Calculated properties

With r2SCAN, we obtain for LuPt2Si2 (I4/mmm) a density of 12.34 g/cm³, an energy above competing phases of 62 meV/atom, a cohesive energy of 6.02 eV/atom and a states at Fermi level of 0.52 per eV per atom. Calculations on LaLuPt (P4/nmm) with r2SCAN+D4 yield a volume of 26.5 Å³ per atom. Calculations on tetragonal iron monoaluminide (P4/mmm) with r2SCAN yield a magnetic moment of 0.00 μB per atom. Calculations on the (001) surface of BiInTa2O8 (P-1) with r2SCAN+rVV10 yield a surface energy of 0.97 J/m².